DFT results

cubic argentous oxide (space group Pn-3m, #224), (001)-plane biaxial strain: +1.6% by r²SCAN → energy relative to the unstrained cell 0.124 meV/atom, mean in-plane stress, positive in tension 0.077 GPa
zirconium orthogermanate (space group R-3m, #166), +3.6% [1-100]/[0001] shear strain by LDA → energy relative to the unstrained cell 1.466 meV/atom, shear stress 0.512 GPa